DFT results

When AgC2N3 [Pnma] (-1% uniaxial strain along [001]) is calculated with DFT-PBEsol, the elastic strain energy is 0.037 meV/atom and the longitudinal stress in uniaxial tension (+) or compression (−) is -0.079 GPa.

We ran DFT-PBEsol on Cd4SnTe5 [R3m] and found that its calculated lowest direct band-gap energy E_dir is 0.830 eV.